Calculated properties

We ran HSE on Ti8O13 in R-3 and found that its volume is 11.9 Å³/atom. We ran the study of doping limits (r2SCAN+rVV10, against HSE06's band edges) on tetragonal ordered CdTe0.25S0.75 in I-42m and found that its p-type doping limit above the valence-band top is 0.04 eV, its n-type doping limit below the conduction-band bottom is -0.73 eV and its higher doping limit is 0.04 eV. When trigonal Cu3In2 in P-3m1 is calculated with r²SCAN, the volume is 16.6 Å³/atom. We ran r²SCAN on NbCu3 in Pmmn and found that its magnetic moment is 0.00 μB/atom.